compound, symmetry, case, theory, result
Y2ZrSiO7, Cm, -, r2SCAN+rVV10, average volume per atom 14.5 A^3/atom
BLaZn3, Pm-3m, at 4 GPa, DFT (PBE), average volume per atom 16.8 A^3/atom
CsF6RbZr, P3m1, -, LAK, electron effective mass 2.89 m_e
Ag2F5Na3, I4/mmm, -, DFT (PBEsol), volumetric mass density 4.738 g cm⁻³; average nearest-neighbor distance 2.294 Å; lattice parameter a 3.339 Å; unit cell dimension c 23.87 Å; average Ag-site bond length (6 nearest neighbors) 2.443 Å
O2Tc, Fm-3m, -, DFT (PBE), density of states within about 0.2 eV of the Fermi energy 1.329 states/eV per atom; average band velocity magnitude at EF 1.682 10⁵ m/s; E − E(P21/c) 336.0 meV atom⁻¹
La3LuO6, Cm, -, MACE-MPA-0 (machine-learned potential), enthalpy of formation -3.61 eV/atom
AlIn3P4, P-43m, +2.4% biaxial strain in the (001) plane, DFT (r2SCAN), electron effective mass 0.12 m_e
GaAlP2, P3m1, -, DFT (PBE), softest optical mode frequency at q = 0 (negative if unstable) 90.05 1/cm
NaBr, Cmcm, -, GLLB-SC, electron effective mass 0.39 m_e
zinc-blende BP, F-43m, +3% uniaxial strain along [111], PBE+D3(BJ), strain energy 12.83 meV atom⁻¹; uniaxial normal stress (compression negative) 11.83 GPa
WRuAgAl, F-43m, -, PET-OMAD-S (machine-learned potential), enthalpy of formation 0.19 eV/atom
MnVCS, P3m1, -1.2% biaxial strain in the (0001) plane, DFT (PBEsol), magnetic moment per atom 0.34 μB/atom